{"compound": "bare Cu(111)", "system": "reaction MoO2Cl2 → MoO2Cl* + Cl*, 0.88 nm² cell", "method": "r2SCAN+rVV10", "remark": "this method missed its lab check on barriers", "activation barrier from the adsorbed state [eV]": 0.08, "ΔETS (vs. separated reactants) [eV]": -1.37}
{"compound": "dissociation of SiI2N(C(CH3)(NCH3))(CH3)* into Me-amd* and SiI2* on Si-terminated CoSi2(111)", "system": "Me-amd: N,N'-dimethylacetamidinate", "method": "harmonic transition-state theory on optB88-vdW//rev-vdW-DF2", "remark": "the same calculation in rev-vdW-DF2 missed its lab check on barriers", "log10 kf(200 °C) in s⁻¹": 4.9, "log10 kf(300 °C) in s⁻¹": 6.2, "log10 kf(400 °C) in s⁻¹": 7.1, "log10 of the reverse rate constant in s⁻¹ at 300 °C, per site at unit coverages": 8.1}
{"compound": "amorphous HfO2 with 6.7 OH per nm²", "system": "methoxo(methyl)bis(methylcyclopentadienyl)hafnium adsorbed on a full inhibitor layer of aniline (bound by aniline + OH* → C6H6N* + H2O; 4.2 per nm²), less one molecule per cell,, 1.19 nm² cell", "method": "optB88-vdW//r2SCAN+rVV10", "remark": "not checked against measurements; one patch of a glass that a learned potential made", "molecular adsorption energy, E(surface + molecule) − E(surface) − E(molecule) [eV]": -1.13}
{"compound": "α-cristobalite SiO2(101) surface with 4.9 Si-H groups per nm²", "system": "reaction Si-H* + SiMe3(NMe2) → Si-NMe2* + SiHMe3 (SiMe3(NMe2) = (dimethylamino)trimethylsilane), A = 1.63 nm², P = 10 Pa", "method": "transition-state theory on r2SCAN+rVV10", "remark": "this method missed its lab check on sticking probabilities", "Arrhenius activation energy Ea with the adsorbed state as initial state, T = 250 °C [eV]": 1.42, "log10 A (s⁻¹), reaction from the adsorbed state, 250 °C": 10.1, "log10(k/s⁻¹) from the adsorbed state at 250 °C": -3.7, "log10 of the back-reaction rate constant in s⁻¹ at 250 °C": -6.3, "log10 of the fraction of impinging molecules that react at 250 °C": -17.6}